Computed values

Task: estimate the SevenNet-l3i5 (machine-learned potential) result for Ni8B3C in P422 (+1.2% biaxial strain parallel to (110)).
Answer: volume 8.8 Å³/atom

Q: What does MACE-MPA-0 (machine-learned potential) give for RuPd3GeSi3 in R3?
A: The elastic constant C44 is 44.34 GPa, the Poisson's ratio (Hill average) is 0.294, the longitudinal speed of sound in a polycrystal is 4.446 km/s, the transverse speed of sound in a polycrystal is 2.400 km/s and the elastic Debye temperature is 330.6 K.

Q: What does mBEEF give for PdNi in Cmcm (AFM, alternating (100) planes)?
A: The calculated band gap is 0.00 eV.

Task: estimate the r2SCAN meta-GGA result for Zr4HfMoN6 in C2/m.
Answer: calculated band gap 0.00 eV

Task: estimate the DFT (PBEsol) result for Rb2ZnPo2 in Ibam.
Answer: hole mass (harmonic mean over directions) 0.552 m_e

Q: What does DFT-LDA give for CsCaP in P4/nmm?
A: The formation energy is -0.90 eV/atom.

Task: estimate the DFT (PBEsol) result for Ba2RuFeO6 in Fm-3m (under uniaxial strain of +0.75% in the [111] direction).
Answer: density of states within about 0.2 eV of the Fermi level 0.701 states/eV per atom, spin polarisation near the Fermi level 60.17 %, largest spin moment on one atom 3.710 μB, energy relative to the unstrained cell -4.133 meV/atom and uniaxial stress, positive in tension 1.462 GPa

Q: What does optB88-vdW give for Mg4Ga2N in I4_1/amd (remark: doubtful: it includes the strain energy of another functional's geometry)?
A: The formation energy is -0.49 eV/atom.

Task: estimate the DFT (PBEsol) result for Au2Ni2In2BiSb in Pm (in the Co2Ni2In2BiSb lattice).
Answer: density of states within about 0.2 eV of the Fermi level 0.414 states/eV per atom

Q: What does DFT (PBEsol) give for PbZn2O3 in Immm (remark: doubtful)?
A: The hole mass (harmonic mean over directions) is 0.897 m_e.

Task: estimate the DFT (PBEsol) result for Fe2Al2Si in P-3m1 (remark: without LO-TO splitting).
Answer: highest zone-center phonon frequency 406 cm-1

Task: estimate the PET-OMAD-S (machine-learned potential) result for BeCd2SSe2 in Imm2.
Answer: volume 22.8 Å³/atom

Task: estimate the DD-r²SCANH result for C4H6N2Se2Ge in Pmmn.
Answer: calculated smallest direct gap 5.969 eV

Task: estimate the r2SCAN meta-GGA result for Co8Pt in I4/mmm (in the Co8Ni lattice).
Answer: bulk modulus 264 GPa

Q: What does PBEsol+DMFT give for MnFeRhGe in F-43m (-0.8% biaxial strain parallel to (111))?
A: The largest lasting moment of a d shell in the paramagnet is 3.425 μB and the largest instantaneous moment of a d shell is 3.610 μB.

Q: What does r²SCAN+SOC give for A15 Nb3Sn in Pm-3n (-3% biaxial strain parallel to (110)) (remark: doubtful: the cells may differ in a second way, such as a distortion that only some of them made, so their differences needn't come from the stated change)?
A: The density of states within about 0.2 eV of the Fermi level is 1.078 states/eV per atom.

Q: What does DFT (PBEsol) give for ZnPb2Sn3Te5Se in Cm (remark: doubtful)?
A: The mean electron effective mass is 0.16 m_e.

Task: estimate the HSE12s result for CaVCrB6 in Imm2 ((001) biaxial strain, ε∥ = +1.6%, ε⊥ = 0).
Answer: density of states within about 0.2 eV of the Fermi level 0.311 states/eV per atom, energy relative to the unstrained cell 7.695 meV/atom and mean in-plane stress, positive in tension 8.038 GPa

Q: What does HSE06 hybrid DFT give for SrPbW2O8 in I-4 (in the BaSrW2O8 lattice)?
A: The mean distance to the nearest neighbour is 1.937 Å and the mean distance from the Pb site to its 8 nearest neighbours is 2.704 Å.

Task: estimate the r2SCAN meta-GGA result for Y2Pt3PdAl2 in P3m1 (under uniaxial strain of -0.5% in the [0001] direction).
Answer: mean transverse strain 0.144 %

Task: estimate the r2SCAN meta-GGA result for Mg4PtCu3 in P4/mmm.
Answer: density of states within about 0.2 eV of the Fermi level 0.290 states/eV per atom, shear modulus (Hill average) 41.78 GPa, Young's modulus (Hill average) 108.3 GPa, elastic constant C11 168.9 GPa, elastic constant C12 19.50 GPa and elastic constant C13 76.83 GPa

Q: What does PBEsol+DMFT give for SnMnO4 in P2_1/c?
A: The largest lasting moment of a d shell in the paramagnet is 2.980 μB and the largest instantaneous moment of a d shell is 3.176 μB.

Task: estimate the LC-ωPBE result for Sn3PtS7Te in R3m (under uniaxial strain of +2% in the [0001] direction).
Answer: calculated smallest direct gap 5.588 eV

Q: What does DFT (PBEsol) give for LiHSe in Pmc2_1?
A: The density is 2.722 g/cm³, the mean distance to the nearest neighbour is 1.853 Å, the lattice constant a is 6.366 Å, the lattice constant b is 4.081 Å, the lattice constant c is 8.163 Å and the mean distance from the Se site to its first shell of neighbours is 1.487 Å.

Task: estimate the DFT (PBEsol) result for MnNiF6 in R-3.
Answer: bulk modulus 37 GPa

Task: estimate the HSE06 hybrid DFT result for Ir4As4Te3Se in R3.
Answer: calculated smallest direct gap 2.168 eV and hole mass (harmonic mean over directions) 0.311 m_e

Q: What does DFT (PBEsol) give for CaSiSe3 in Pm-3m?
A: The Poisson's ratio (Hill average) is 0.311, the longitudinal speed of sound in a polycrystal is 4.726 km/s, the transverse speed of sound in a polycrystal is 2.477 km/s and the elastic Debye temperature is 290.8 K.

Task: estimate the r2SCAN meta-GGA result for IrPt4Ag3 in P3m1 (remark: doubtful: it includes the strain energy of another functional's geometry).
Answer: formation energy 0.11 eV/atom

Q: What does HSE06 hybrid DFT give for Tl2Ni3Se4 in Fmmm?
A: The longest distance from Tl to its first shell of neighbours is 3.912 Å.

Q: What does r2SCAN meta-GGA give for natrochalcite-type RbH3Cu2S2O10 (in the KH3Cu2S2O10 lattice)?
A: The mean distance to the nearest neighbour is 1.469 Å and the mean distance from the Rb site to its 8 nearest neighbours is 2.771 Å.

Task: estimate the DFT (PBEsol) result for MnNi2In3 in P4/mmm (under 4.5 GPa pressure).
Answer: density of states within about 0.4 eV of the Fermi level 0.532 states/eV per atom and largest spin moment on one atom 3.067 μB

Q: What does CAM-B3LYP give for SnGeSi6 in I-4 (+2.4% biaxial strain parallel to (100))?
A: The calculated band gap is 3.25 eV.